Computed values

formula, space group, functional, result
CaNaP, P6̄2m, HSE, calculated band gap Eg 2.05 eV
lithium niobite (LiNbO₂), -, r²SCAN, ρ_calc 5.75 g cm⁻³; formation energy with respect to competing phases -116 meV/atom; crystal binding energy relative to isolated atoms 6.03 eV per atom
GaAgTl₂F₆, R3̄, HSE, calculated band gap Eg 4.76 eV
Ga₃Rh₄Ru₂V₃, P3̄m1, r²SCAN, net spin moment 0.33 μB/atom